a C dangling bond (backed by three Si) near the interface of SiO2 on the polar faces of 4H-SiC, 0.8 Å into the 4H-SiC from interface 2, the C face, (000-1), of 4H-SiC against SiO2, total charge +1, reaction: among the atoms of C-H + H on an anion, a step that breaks C-H and C-H and forms H-H by r2SCAN (remark: one path at one site in one model; the same calculation in HSE06 missed its lab check) => energy of the initial state relative to the neutral dangling bond alone, H2 in the gas and a hole at the valence edge of 4H-SiC -1.34 eV